PET-OMAD-S (machine-learned potential) gives WPt2 (Immm) (remark: without LO-TO splitting) a highest zone-center phonon frequency of 188 cm-1.